First-principles data

Within optB86b-vdW on r²SCAN geometries, Mn dissolved in Nb4N3 (I4/mmm, No. 139) (element-rich limits at μi = μi(pure element) or where a vacancy formation energy reaches zero, other compounds neglected) (remark: the same calculation in r2SCAN missed its lab check) is found to have a Nb-rich equilibrium activation enthalpy of diffusion via V_Nb, with its most stable site as the zero of energy of 5.15 eV and a N-rich equilibrium activation enthalpy of diffusion via V_Nb, with its most stable site as the zero of energy of 3.14 eV.

Au dissolved in Nb2N (P-31m, No. 162) (element-rich limits at μi = μi(pure element) or where a vacancy formation energy reaches zero, other compounds neglected) was studied in RPBE on r²SCAN geometries (remark: the same calculation in r2SCAN missed its lab check), where its Nb-rich equilibrium activation enthalpy of diffusion via V_Nb, with its most stable site as the zero of energy equals 5.41 eV and its N-rich equilibrium activation enthalpy of diffusion via V_Nb, with its most stable site as the zero of energy equals 4.19 eV.